Crystal, Case, Theory, Remark, Result
the aqueous equilibrium [AsO3(OH)]²⁻ ⇌ [AsO4]³⁻ + H⁺, -, ωB97M-V/SMD//B3LYP-D4 with 12 explicit outer waters, this method missed its lab check; the method's mean absolute error on like measurements is 1.6 log units, ionisation constant pKa at 25 °C 13.0; standard Gibbs free energy change for the reaction at 25 °C 74.0 kJ/mol
TiN(001)/monoclinic HfO₂(010)/TiN(001) capacitor with excess oxygen (3.7 atoms/nm²), "Nb on Hf's site (2.9 Å into the monoclinic HfO2(010) from the electrode's outer plane; nearest its centre are Nb at 0.0 Å, O at 1.8 Å and O at 1.9 Å) in a stack", PBEsol on r2SCAN geometries, atoms' shifts narrowly missed their lab check; one small model of the interface, defect-induced initial-state O 1s CLS of a single atom at 3.5 Å from the centre of the defect 0.06 eV; defect-induced initial-state Ti 2p CLS of a single atom at 3.6 Å from the centre of the defect -0.17 eV; defect-induced initial-state Ti 2p CLS of a single atom at 3.7 Å from the centre of the defect -0.08 eV
lanthanum- and scandium-doped Pca2_1 Hf₀.₅Zr₀.₅O₂ with the two dopants on 3.12% and 3.12% of the cation sites respectively and 1.56% of the O sites vacant for charge compensation, "stress-free, single Hf₁₅Zr₁₅LaScO₆₃ special quasirandom structure, lowest-barrier path found without constraints for polarization reversal in 32 formula units", DFT-r2SCAN, not checked against measurements, "energy barrier to polarisation reversal, ΔEb 38.4 meV per formula unit"
bare TiN(100) surface, "C atom (bonded to 2 C and O, and to Ti of the surface) of intact adsorbed acetylacetone (enol), coverage = 0.86/nm2", RPBE ΔSCF on r2SCAN+rVV10 geometries, "its lab check passed, but had no case like this", "C 1s binding energy (referenced to the Fermi level, calibrated to one measured line) 285.26 eV"